Computed values

Task: estimate the GGA-PBEsol result for CaLaPdAg in Pm.
Answer: volume 25 Å³ per atom

Task: estimate the GGA-PBEsol result for V substituting for Cr in CrHfCN in Cm (1 in 8).
Answer: substitution energy -1.0 eV

Q: What does DFT-LDA give for Ag6Al in R-3?
A: The density of states within about 0.2 eV of the Fermi level is 0.310 states/eV per atom.

Task: estimate the r²SCAN result for a neutral v_F center (site 2 of 5) in BaAgF5 in P-1 (28-atom cell).
Answer: net spin moment of the cell 1 μB and largest spin moment on one atom 0.513 μB

Task: estimate the HSE result for Li substituting for Ag in NbAgIn2 in P4/mmm (1 in 8).
Answer: density of states within about 0.4 eV of the Fermi level 0.230 states/eV per atom

Task: estimate the PET-MAD-S 1.6+D3(BJ) (machine-learned potential) result for In3Ga3S2Te4 in Cm.
Answer: shear modulus (Hill average) 12.01 GPa, Young's modulus (Hill average) 30.53 GPa and Poisson's ratio (Hill average) 0.271

Task: estimate the HSE result for a W_Ge center in indium germanate (In2Ge2O7) in Fd-3m (1 in 8) (remark: doubtful: it includes the strain energy of another functional's geometry).
Answer: substitution energy 0.9 eV

Q: What does r²SCAN give for a (001)-oriented surface of Au2Cu3 in Immm (14.6 Å film)?
A: The surface energy is 1.0 J/m².
In experiments on Cu0.6Au0.4 (alloy), the mean surface energy is 0.93 J/m² (1123 K).